Simulation summary

[PET-MAD-S 1.6 (machine-learned potential)] merenskyite (palladium ditelluride), -1.2% biaxial strain parallel to (0001) (remark: without LO-TO splitting): top zone-centre optical mode = 179 cm^-1
[DFT (PBEsol)] cubic CuAl3 (Pm-3m): density of states within about 0.2 eV of the Fermi energy = 0.359 states/eV per atom, avg. Fermi velocity v_F = 12.13 10⁵ m/s, Voigt–Reuss–Hill shear modulus = 39.61 GPa, modulus of elasticity (Hill average) = 105.1 GPa, C11 = 177.6 GPa, C12 = 62.18 GPa
[GW (G₀W₀@PBE)] tetragonal ordered Ga0.25Al0.75P0.5As0.5 (P-4m2): computed E_gap = 2.07 eV
[DFT (PBEsol)] orthorhombic MoAg2 (Immm): density of states within about 0.2 eV of the Fermi energy = 1.005 states/eV per atom, avg. Fermi velocity v_F = 3.016 10⁵ m/s, spin polarisation near the Fermi level = 24.36 %, Voigt–Reuss–Hill shear modulus = 39.54 GPa, modulus of elasticity (Hill average) = 110.0 GPa, largest on-site spin moment = 0.520 μ_B
[PET-OMat-S (machine-learned potential)] In2BAsSb2 (I-4m2) (remark: without LO-TO splitting): top zone-centre optical mode = 459 cm^-1
[DFT (r2SCAN)] tetragonal Ti2RuAl (P4/mmm): density of states within about 0.2 eV of the Fermi energy = 0.874 states/eV per atom, avg. Fermi velocity v_F = 2.401 10⁵ m/s, Voigt–Reuss–Hill shear modulus = 60.69 GPa, modulus of elasticity (Hill average) = 162.0 GPa, C11 = 239.0 GPa, C12 = 118.0 GPa
[PET-OMAD-S (machine-learned potential)] tetragonal SrCu2Se2 (I4/mmm): C44 = 16.36 GPa, ν (Hill average) = 0.328, longitudinal sound speed in the polycrystalline material = 3.851 km/s, polycrystalline transverse sound velocity = 1.948 km/s, elastic Debye temperature θ_D = 242.0 K
[DFT (PBEsol)] cubic Nb3W (Fm-3m): bulk modulus B_0 = 216 GPa
[DFT (PBEsol)] Ti (P6/mmm): ρ(300 K) = 50.8 μΩ·cm [experiment: Ti (phase not stated): resistivity = 42 μΩ cm (293 K, pure bulk)]
[DFT (PBE)] tetragonal GaB2N2P (I-4m2) (remark: doubtful): electron effective mass = 0.51 m₀
[DFT (PBEsol)] cubic RhCuAl (F-43m): ρ(300 K) = 21.1 μΩ·cm
[WC] hcp elemental magnesium, P = 0.5 GPa: avg. Fermi velocity v_F = 10.34 10⁵ m/s